formula, space group, theory, average distance from the W site to its 10 nearest neighbors [angstrom]
ZrTaWSi6, P2, r²SCAN, 2.701